First-principles data

3C-CSi (F4̄3m), Si self-interstitial, 3C polytype, charge +1, spin 1/2, about Cs symmetry, nucleus: C with 4 Si at 1.85 to 1.90 Å, 4.25 Å from the atom with the most spin, mean of 2 alike; r2SCAN on HSE06 geometries (remark: this charge is never the stable one; the state is in doubt; in a test radical the isotropic part was over 25% off the all-electron value); isotropic ¹³C hyperfine coupling a: 33.4 MHz; axial ¹³C hyperfine coupling b (A∥ = a + 2b): 1.92 MHz